Computed values

Crystal & Space group & Method & Energy of formation [eV/atom] \\
\hline
tetragonal Na3PS4 & P-421c, No. 114 & DFT-r2SCAN & -1.06 \\